Computed values

4H-silicon carbide [P6₃mc], arsenic–vacancy complex (As(Si)–V(C)), 4H polytype, charge +1, on the C site with 4 Si at 1.88 to 1.90 Å and the Si site with 4 C at 1.89 to 1.90 Å, atom: Si with 3 C at 1.85 to 1.89 Å, 1.9 Å from the defect by r2SCAN (remark: the vacancy's electrons may be shared out unevenly) -> ground-state Bader charge of Si 2.16 e, defect-induced change in the Bader charge on silicon -0.58 e
gas-phase reaction ZnCl2(NHMe2) → ZnCl2 + HNMe2 by ωB97M-V//PBE0-D3(BJ) (remark: not checked against measurements) -> reaction enthalpy for bond cleavage at 298 K 100.5 kJ mol⁻¹, Gibbs free energy of reaction at 298 K and 1 bar 60 kJ mol⁻¹, Gibbs free energy of reaction at 500 K and 1 bar 30 kJ mol⁻¹, Gibbs free energy of reaction at 700 K and 1 bar 1 kJ mol⁻¹
the reaction SiH3* → SiH2* + H* on Si-terminated ZrSi2(021) (axes c < a < b) by harmonic transition-state theory on r2SCAN+rVV10//rev-vdW-DF2 (remark: the same calculation in rev-vdW-DF2 missed its lab check on barriers) -> log10 of the forward rate constant in s⁻¹ at 200 °C 8.2, log10 of the forward rate constant in s⁻¹ at 300 °C 9.0, log10 of the forward rate constant in s⁻¹ at 400 °C 9.5, lg(k_rev/s⁻¹) at 300 °C, site-normalised, unit coverages 5.7
HfO₂:Ca (Pca2₁, 3.12% cation-site substitution, 1.56% of O sites vacant for charge balance), epitaxial constraint: polar phase (001), biaxial strain -1%, orientation of lowest energy for this phase, 1 SQS, Hf₃₁CaO₆₃ by HSE06 on r2SCAN+rVV10 geometries (remark: not checked against measurements) -> relative energy with respect to the ferroelectric Pca2_1 film 0.0 meV per formula unit
amorphous Ta2O5 with 4.7 OH per nm², reaction [C2H5O]* + Ru(EtCp)2 → EtCp* + [C2H5O]Ru(EtCp) (Ru(EtCp)2 = bis(ethylcyclopentadienyl)ruthenium) at a full inhibitor layer of ethanol (bound by EtOH + OH* → C2H5O* + H2O; 4.7 per nm²), 1.27 nm² cell by r2SCAN+rVV10 (remark: not checked against measurements; one patch of a glass that a learned potential made; the separated products may be too high; the slab has a lower form) -> reaction energy from the separated reactants to the separated products 2.62 eV
α-gallium nitride, argon interstitial (Arᵢ) by HSE06 (remark: the carriers may be the host's own; a lower state may be missing; this method missed its lab check on levels) -> emission FWHM at 300 K for electron capture in charge state +1 0.67 eV
cyclo[CH(SiH)CHCHCHCH](ads) → C5H5(ads) + SiH(ads) over Ni/Si-terminated NiSi (111) by optB88-vdW//rev-vdW-DF2 (remark: not checked against measurements) -> reaction energy at infinite separation of the adsorbed species -0.91 eV
gaseous Ru(O)H2, name: dihydridooxoruthenium by B2GP-PLYP-D3(BJ)//ωB97X-D3(BJ) (remark: not checked against measurements) -> vertical ionization energy 8.96 eV, first adiabatic ionization energy (cation relaxes to a rearranged structure) 8.29 eV, vertical electron affinity 1.17 eV, AEA 1.58 eV, E(neutral) − E(anion) at the anion's equilibrium geometry 1.99 eV
amorphous InGaZnO4 (cooled at 270 K/ps), O atom (bonded to 1 In, 1 Ga and 2 Zn; 2.77 Å from the defect) at an O vacancy (charge 0; the missing O was bonded to 1 In and 2 Zn; nearest metals Zn at 1.4 Å, In at 1.7 Å, Zn at 1.8 Å, In at 3.2 Å and Zn at 3.5 Å) by HSE06 on r2SCAN geometries (remark: such values missed their lab check; a learned potential made the glass; the structure isn't a minimum in HSE06) -> ¹⁷O quadrupole coupling constant (C_Q) 2.72 MHz
a single Rh adatom on bare α-Al2O3(0001) by rev-vdW-DF2 (remark: the same calculation in r2SCAN+rVV10 missed its lab check on metal adatoms) -> energy change on adsorbing an isolated atom on the surface (negative if bound) -2.299 eV
InGaZnO4 (R3m) with Si on 6.25% of the Ga sites (7.7×10²⁰ cm⁻³), crystal with Ga and Zn in separate layers, periodic array of neutral dopants, at the undoped r2SCAN lattice, no spin-orbit coupling by LAK on r2SCAN geometries (remark: not checked against measurements) -> doped-to-undoped band velocity ratio at the Fermi surface, corrected for supercell band folding 1, Bloch character of the unfolded band at the Fermi energy 99 %, Si character of the band at the Fermi surface 0.5 %, contribution of the replaced host atom to the band at the Fermi surface before doping 1.0 %
gaseous TaF5(NH3), name: amminepentafluorotantalum by ωB97M-V without VV10//ωB97X-D3(BJ) -> μ 5.06 D
amorphous HfO₂ with 6.7 OH per 100 Å² of surface, MoO2Cl2 adsorbed on a full inhibitor layer of aniline (bound by aniline + OH* → C6H6N* + H2O; 4.2 per nm²), supercell area 1.19 nm², p_gas = 10 Pa by transition-state theory on rev-vdW-DF2//r2SCAN+rVV10 (remark: not checked against measurements; one patch of a glass that a learned potential made; with estimated vibrations) -> log10 θ_eq of the intact molecule at 400 °C, neglecting reactions -10.7
silicon (100) surface, 2×1 dimer reconstruction, with one hydrogen atom on each dimer atom, reaction [C4H9O3P]H* + MoCl5 → [C4H9O3P]MoCl4* + HCl at a full inhibitor layer of butylphosphonic acid (bound by BuPO3H2 + H* → PC4H10O3* + H2; 5.1 per nm²), less one molecule per cell,, cell footprint 1.18 nm² by HSE06-D3(BJ)//r2SCAN+rVV10 (remark: not checked against measurements) -> reaction energy from the separated reactants to the separated products 0.31 eV
Mo(321) with adsorbed SiHF by rev-vdW-DF2 (remark: this method missed its lab check) -> formation energy w.r.t. HF(g) + SiH₄(g) + H₂(g) -3.29 eV
[Sb(HO₂)₃(OH)₃]⁻(aq), octahedral, singlet, ligand bound by 3 O, protonated at O ×3; ligand, in any protonation state: peroxide by ωB97M-V/SMD//B3LYP-D4 with no outer waters -> lowest Wiberg bond order from Sb to the ligand's O 0.51, highest Wiberg bond order from Sb to the ligand's O 0.53, Sb–OH Wiberg bond index (min) 0.54, maximum Sb–OH Wiberg bond index 0.62